Simulation summary

Compound  Symmetry  Functional  Density of states within about 0.4 eV of the Fermi level [states/eV per atom]
Ga₆N₃AsP₂  P31m, No. 157  vdW-DF-cx  0.099